Simulation summary

When the strontium calcium oxide SrCaO2 in R-3m is calculated with DFT (r2SCAN), the bulk modulus is 104 GPa.
When Sr2OsMoO6 in P21/c is calculated with r2SCAN+U, the bulk modulus is 176 GPa.
When CaZnSn3O8 in P63mc is calculated with DFT (r2SCAN), the bulk modulus is 71 GPa.
We ran DFT (r2SCAN) on CsSr2LaNi8P8 in P4/nmm and found that its bulk modulus is 70 GPa.